Calculated properties

Ti₅Nb₃N₁₀ [Amm2]
functional: r2SCAN
magnetization M: 0.00 μB/atom